SCAN+rVV10 predicts that Cd₂MgSTe₂ (Cm) (remark: doubtful) has a harmonic mean of the directional hole effective masses of 0.317 m₀. PBEsol gives ordered Ga₀.₂Al₀.₈Sb (I4̄m2) a harmonic mean of the directional hole effective masses of 0.146 m₀, a Hill-averaged shear modulus G_H of 29.46 GPa, a Young's modulus (Voigt–Reuss–Hill average) of 74.66 GPa, a stiffness matrix element C11 of 98.13 GPa and a stiffness matrix element C12 of 22.47 GPa. AK13 predicts that Ca₂O₃Sr (Immm) has a harmonic mean of the directional hole effective masses of 1.555 m₀. PBEsol gives ordered Na₀.₅Rb₀.₅LaTe₂ (P2/m) a harmonic mean of the directional hole effective masses of 0.458 m₀, a Hill-averaged shear modulus G_H of 14.52 GPa, a Young's modulus (Voigt–Reuss–Hill average) of 36.94 GPa, a ν_VRH of 0.272 and a speed of sound (longitudinal, polycrystalline) of 3.039 km s⁻¹. PBEsol predicts that HgN2 (C2/m) has a harmonic mean of the directional hole effective masses of 0.444 m₀. PBEsol gives LaSSe (Cm) (remark: doubtful) a harmonic mean of the directional hole effective masses of 0.572 m₀. r2SCAN gives K₃PbSe₃ (C2/m) (remark: doubtful) a harmonic mean of the directional hole effective masses of 0.665 m₀. r2SCAN+D3(BJ) gives HgKRbTe (F4̄3m) a harmonic mean of the directional hole effective masses of 0.617 m₀. MS1 predicts that BiI₄Sb₃Te₄ (P3m1) has a harmonic mean of the directional hole effective masses of 0.622 m₀. r2SCAN gives InBiV2O8 (I-4m2) a harmonic mean of the directional hole effective masses of 1.335 m₀ and an ω_max(Γ) of the simulation cell of 907.6 cm-1. PBEsol gives YLuSi2O7 (C2) a harmonic mean of the directional hole effective masses of 2.553 m₀, a Hill-averaged shear modulus G_H of 62.44 GPa, a Young's modulus (Voigt–Reuss–Hill average) of 164.3 GPa, an ω_max(Γ) of the simulation cell of 1062 cm-1, an E_mix (ref. Y₂Si₂O₇ and Lu₂Si₂O₇, both C2/m) of -0.396 meV/atom and a ν_VRH of 0.316. TASK gives CdS₂Se₄Zn₅ (P1) a harmonic mean of the directional hole effective masses of 0.378 m₀. PBEsol predicts that BiOSe (I4/mmm) (remark: doubtful: the gap is so narrow that the bands may be inverted) has a harmonic mean of the directional hole effective masses of 0.588 m₀. MS0 predicts that Na3TeO3F3 (R3) (remark: doubtful) has a harmonic mean of the directional hole effective masses of 5.611 m₀. r2SCAN+D3(BJ) predicts that Ba4RhAsBrCl (P2/m) (remark: doubtful) has a harmonic mean of the directional hole effective masses of 1.210 m₀. AM05 gives HfO₅Sc₂ (C2/c) (remark: doubtful) a harmonic mean of the directional hole effective masses of 2.128 m₀. TM gives AuBaPSr (F4̄3m) a harmonic mean of the directional hole effective masses of 0.238 m₀. r2SCAN predicts that disodium pentasulfide (C2/m) has a harmonic mean of the directional hole effective masses of 0.500 m₀. MVS gives Ag₃C₃N₃S₂Te (Cm) a harmonic mean of the directional hole effective masses of 0.737 m₀. mBEEF gives Cs₂I₄InNa (P2/m) (remark: doubtful) a harmonic mean of the directional hole effective masses of 1.202 m₀. mBJ gives K₃SbTe₄ (I4̄3m) a harmonic mean of the directional hole effective masses of 1.085 m₀. AM05 predicts that ordered Cs₀.₅Rb₀.₅LiSe (P4mm) has a harmonic mean of the directional hole effective masses of 0.914 m₀. r2SCAN gives Ca2GeTe2F2 (P-4m2) a harmonic mean of the directional hole effective masses of 0.581 m₀. PBEsol gives MgAlSiN3 (P21) a harmonic mean of the directional hole effective masses of 1.404 m₀, a Hill-averaged shear modulus G_H of 109.1 GPa, a Young's modulus (Voigt–Reuss–Hill average) of 273.7 GPa, a ν_VRH of 0.254 and a speed of sound (longitudinal, polycrystalline) of 10.22 km s⁻¹.